Calculated properties

An atomically thin sheet of Sb2SeTe2 in No. 160 (N = 2 layers) was studied in PBE+D3(BJ) (remark: doubtful), where its electron affinity equals 4.1 eV.
A sheet of TlAlBr4 in C2/m (2 layers) was studied in PBE0@PBE, where its electron affinity equals 3.3 eV.